First-principles data

1. Li4TiTe3O12 [P2]: r²SCAN number of 3d electrons per titanium atom in filled states 1.9, barycentre of the filled part of the Ti 3d band referenced to the valence band edge E_v -4.13 eV, number of 5s electrons per tellurium atom in filled states 1.0, barycentre of the filled part of the Te 5s band referenced to the valence band edge E_v -9.82 eV, number of 5p electrons per tellurium atom in filled states 1.4, barycentre of the filled part of the Te 5p band referenced to the valence band edge E_v -6.05 eV
2. Eu2ZnGa [Fm-3m]: r²SCAN number of 4s electrons per gallium atom in filled states 1.2, Ga 4s-band center vs. E_F (occupied states) -5.93 eV, number of 4p electrons per gallium atom in filled states 2.2, Ga 4p-band center vs. E_F (occupied states) -1.33 eV
3. Y4CuTe3 [Cmmm]: r²SCAN+rVV10 number of 5p electrons per tellurium atom in filled states 4.5, Te 5p-band center vs. E_F (occupied states) -4.04 eV
4. TaMo2Te6 [C2/m]: r²SCAN+rVV10 number of 5p electrons per tellurium atom in filled states 4.1, Te 5p-band center vs. E_F (occupied states) -3.39 eV
5. Rb2CePd3F12 [R-3m]: r²SCAN number of 4d electrons per palladium atom in filled states 8.4, barycentre of the filled part of the Pd 4d band referenced to the valence band edge E_v -1.64 eV, number of 2p electrons per fluorine atom in filled states 5.5, barycentre of the filled part of the F 2p band referenced to the valence band edge E_v -3.79 eV
6. C16H13BrN2O4S [P-1]: r²SCAN+rVV10 number of 2p electrons per nitrogen atom in filled states 3.4, barycentre of the filled part of the N 2p band referenced to the valence band edge E_v -5.38 eV, number of 3p electrons per sulfur atom in filled states 3.7, barycentre of the filled part of the S 3p band referenced to the valence band edge E_v -4.11 eV, number of 4p electrons per bromine atom in filled states 5.0, barycentre of the filled part of the Br 4p band referenced to the valence band edge E_v -2.71 eV
7. Ca2PdSi3 [P6/mmm]: r²SCAN number of 4d electrons per palladium atom in filled states 9.5, Pd 4d-band center vs. E_F (occupied states) -3.41 eV, number of 3p electrons per silicon atom in filled states 3.3, Si 3p-band center vs. E_F (occupied states) -2.91 eV
8. Sr3CaRh [C2/m]: r²SCAN number of 4d electrons per rhodium atom in filled states 9.1, Rh 4d-band center vs. E_F (occupied states) -1.75 eV
9. Y5Ni2 [C2/c]: r²SCAN number of 4d electrons per yttrium atom in filled states 2.1, Y 4d-band center vs. E_F (occupied states) -1.39 eV, number of 3d electrons per nickel atom in filled states 8.9, Ni 3d-band center vs. E_F (occupied states) -2.06 eV
10. YNi5Ge3 [Pnma]: r²SCAN number of 4p electrons per germanium atom in filled states 3.1, Ge 4p-band center vs. E_F (occupied states) -4.02 eV
11. CsTaWO6 [Imma]: r²SCAN number of 2p electrons per oxygen atom in filled states 4.9, barycentre of the filled part of the O 2p band referenced to the valence band edge E_v -2.20 eV
12. MgThSe3 [Cmcm]: r²SCAN number of 6d electrons per thorium atom in filled states 2.3, number of 5f electrons per thorium atom in filled states 0.6, barycentre of the filled part of the Th 5f band referenced to the valence band edge E_v -1.98 eV, number of 4p electrons per selenium atom in filled states 4.8, barycentre of the filled part of the Se 4p band referenced to the valence band edge E_v -2.63 eV